Calculated properties

Calculations on O7 Rh2 Sr3 in I4/mmm with DFT-r2SCAN yield a ΔEf of -2.03 eV per atom. Calculations on Ti3VN4 in Pm-3m with DFT-r2SCAN yield a ΔEf of -1.79 eV per atom. With r2SCAN+rVV10, we obtain for Li12 Rh1 Zn6 in R-3 a ΔEf of -0.13 eV per atom. Calculations on ordered In0.25Ga0.75N in Cm with DFT-r2SCAN yield a ΔEf of -0.46 eV per atom. With DFT-r2SCAN, we obtain for B6 Nb5 in Cmmm a ΔEf of -0.84 eV per atom. With DFT-r2SCAN, we obtain for YRhSn in P-62m a ΔEf of -0.95 eV per atom. Calculations on K1 O2 Y1 in R-3m with DFT-r2SCAN yield a ΔEf of -3.02 eV per atom. With r2SCANh, we obtain for Bi1 O4 Sc1 in I41md a ΔEf of -2.11 eV per atom. Calculations on ZnIn in P63/mmc with DFT-r2SCAN yield a ΔEf of 0.01 eV per atom. When In2Se3 (hexagonal) is measured, the formation enthalpy is -326 kJ/mol. With r2SCAN+rVV10, we obtain for γ-In2Se3 in P61 a ΔEf of -0.67 eV per atom. Calculations on Li1 Na1 S2 Zn1 in P3m1 with r2SCAN+rVV10 yield a ΔEf of -1.26 eV per atom. With DFT-r2SCAN, we obtain for Pt2 Sn1 Y1 in P63/mmc a ΔEf of -1.08 eV per atom. Calculations on Li1 O8 Ta3 in C2/c with DFT-HSE06 yield a ΔEf of -2.89 eV per atom. Experiment gives BeI2 (phase not stated) a formation enthalpy of -189 kJ/mol (298 K). Calculations on BeI2 in Ibam with HSE06+D3 yield a ΔEf of -0.60 eV per atom. With DFT-r2SCAN, we obtain for As3 Ge1 W2 in P-4m2 a ΔEf of 0.34 eV per atom. Calculations on InNb3N4 in Pm-3m with DFT-PBEsol yield a ΔEf of -0.59 eV per atom.